Calculated properties

1. amorphous InGaZnO4 (a-InGaZnO4), O atom (bonded to 3 In and 1 Zn at 2.08 to 2.24 Å), defect-free, melt-quenched sample 1: LAK on r2SCAN geometries (remark: such values missed their lab check; a learned potential made the glass) ¹⁷O quadrupole coupling constant (C_Q) -1.87 MHz